Computed values

compound, symmetry, case, functional, remark, result
hexagonal TaRu3, No. 194, -, vdW-DF3-opt2, -, density of states within about 0.2 eV of the Fermi energy 1.255 states/eV per atom
tetragonal LaTiRh2Zn, No. 119, at the lattice parameters of LaTiPt2Zn, PBEsol, -, density of states within about 0.2 eV of the Fermi energy 0.709 states/eV per atom
cubic Ge3Pb5, No. 215, -, LDA, -, density of states within about 0.2 eV of the Fermi energy 0.201 states/eV per atom
Ta2Nb7, C2/m, -1% biaxial strain in the (100) plane, r2SCAN+SOC, -, density of states within about 0.2 eV of the Fermi energy 1.394 states/eV per atom
cubic NiAl2, No. 225, -, LDA, -, density of states within about 0.2 eV of the Fermi energy 0.430 states/eV per atom; avg. Fermi velocity vF 8.985 10⁵ m/s
orthorhombic YPd, No. 63, -, SCAN+rVV10, -, density of states within about 0.2 eV of the Fermi energy 0.654 states/eV per atom; avg. Fermi velocity vF 4.854 10⁵ m/s
hexagonal TaAu3, No. 194, at the lattice parameters of TaRh3, HSE06, "doubtful: the average over energy may be far from the value at the Fermi level itself, and can even change the other way", density of states within about 0.2 eV of the Fermi energy 0.460 states/eV per atom
rhombohedral Zr2WTa3, No. 166, -, HSE06, -, density of states within about 0.2 eV of the Fermi energy 1.077 states/eV per atom; Voigt–Reuss–Hill shear modulus 46.85 GPa; VRH-averaged elastic modulus E 129.0 GPa; elastic stiffness constant C11 234.5 GPa; elastic stiffness constant C12 138.1 GPa; elastic stiffness constant C13 132.3 GPa